Simulation summary

At the harmonic transition-state theory on optB88-vdW//rev-vdW-DF2 level, bond scission in Ta(NH)I<sub>2</sub>* to give TaI<sub>2</sub>* and NH* on the N-terminated ε-TaN(10-11) slab (remark: the same calculation in rev-vdW-DF2 missed its lab check on barriers; the saddle has no imaginary mode on a rigid slab) shows a log10 k<sub>fwd</sub> (s⁻¹) at 200 °C of 1.7, a log10 k<sub>fwd</sub> (s⁻¹) at 300 °C of 3.6, a log10 k<sub>fwd</sub> (s⁻¹) at 400 °C of 4.9 and a log10(k<sub>rev</sub>/s⁻¹) at 300 °C, per site at unit coverages of 7.5.

According to PW6B95-D3(BJ)//ωB97X-D3(BJ), a silylation intermediate (IrCl(CO)<sub>3</sub> + Si<sub>2</sub>H<sub>6</sub> → Ir(SiH<sub>3</sub>)(CO)<sub>3</sub> + SiH<sub>3</sub>Cl, gas phase) (singlet, whose only reacting bonds are the old Ir-Cl and the new Ir-Si, off the path) (remark: not checked against measurements) has a H(298 K) − ΣH(free reactants, 298 K) of -85.6 kJ mol⁻¹.

According to PBEsol ΔSCF on r2SCAN+rVV10 geometries, an Al atom (in AlClHO; bonded to O and Cl, and to 2 O of the surface) of the adsorbed product of the step O-AlMeCl* + H2O → O-AlCl(OH)* + CH4 (earlier: AlMe2Cl monomer binds at O-H and loses Me as CH4) on amorphous InGaZnO4 with 6.9 OH per nm² (coverage 0.86 per nm²) (remark: its lab check passed, but had no case like this; one small patch, and a learned potential made the glass; the surface is metastable, as it has a lower form; its calibration, in a metal, may not carry over; the product may have lower forms) has an Al 2p3/2 core-electron binding energy (CEBE) from the adsorbate-free substrate's vacuum level on a scale anchored to one measured line of 79.01 eV.

At the RPBE level, a single adatom of Mo on Cu(100) with one quarter of its top-layer sites taken by Mn (remark: the same calculation in r2SCAN+rVV10 missed its lab check on metal adatoms; functionals disagree on its spin; the added element's arrangement is assumed) shows an adatom binding energy relative to the free atom (negative = bound) of -2.806 eV.

According to HSE06 (partly with r2SCAN force constants) + T-matrix and Boltzmann transport, a vacancy on In's site in bixbyite In2O3 (space group Ia-3) (S6-symmetric In site, charge -3, no free-carrier scattering) (remark: the same calculation in r2SCAN missed its lab check on dopants that give free carriers; the defect's scattering is probably a little low; a lower structure may have been missed; this charge state may not be the stable one) has a defect density required to reduce the lattice thermal conductivity by 10% at 300 K of 2.2e+19 per cm³ and a defect density required to reduce the lattice thermal conductivity by 50% at 300 K of 3.5e+20 per cm³.

According to RPBE//rev-vdW-DF2, the reaction Ir(EtCp)(chd)* → Ir(chd)* + (EtCp)* on Ir(111) precovered with 1.2 (EtCp) per nm² (1.61 nm² cell, chd: 1,3-cyclohexadiene) (remark: DFT didn't follow the whole path; the saddle is mainly another motion than the bond's breaking; the clean surface's value is doubtful) has a change in transition-state energy from the clean surface, with both energies relative to the gas of 0.90 eV.

At the ωB97M-V//ωB97X-D3(BJ) level, the gas-phase dissociative electron attachment e⁻ + RhCl2(NH2) → RhCl2 + NH2⁻ (remark: not checked against measurements; a ground state's spin is unsure) shows a thermodynamic threshold energy at 0 K of 1.29 eV.

According to optB88-vdW//rev-vdW-DF2, the (112) surface of WSi2 (space group I4/mmm) (outer planes as cut: Si/W/Si/Si at depths of 0.0/0.7/1.3/2.0 Å, axes: 3.2 × 3.2 × 7.9 Å) (remark: not checked against measurements) has a surface energy per unit area of 2.35 J/m2.

At the r2SCAN level, F-43m InP containing 3.1×10²⁰ cm⁻³ of Cd_In defects (1.56% of In sites) (periodically repeated neutral impurity, at the pure host's r2SCAN+rVV10 lattice constants, SOC not included) (remark: not checked against measurements) shows a calculated band gap of the pristine host of 1.076 eV.

According to RPBE//rev-vdW-DF2, adsorbed SiHCl<sub>2</sub> on Si-terminated Mo<sub>3</sub>Si(110) (remark: the same calculation in rev-vdW-DF2 missed its lab check) has a formation energy w.r.t. HCl(g) + SiH<sub>4</sub>(g) + H<sub>2</sub>(g) of -2.02 eV.

According to rev-vdW-DF2, an ordered monolayer of the carboxylic acid C11H5F17O2 (R-COOH → RCOO* + H*, R = 1H,1H,2H,2H-perfluorodecyl, H* on a surface anion) on unmodified ZrO<sub>2</sub>(-111) in the monoclinic phase (remark: not checked against measurements; a small difference, which magnifies errors) has a reaction energy per additional molecule as coverage goes from 2.25 to 3.38 nm⁻² (negative if favourable) of -2.3 eV.

At the r2SCAN-D4//ωB97X-D3(BJ) level, the gas-phase dissociative electron attachment e⁻ + TeCl(OEt) → TeCl⁻ + OEt (remark: not checked against measurements; a structure keeps a stray imaginary mode) shows a thermodynamic threshold energy at 0 K of -0.19 eV.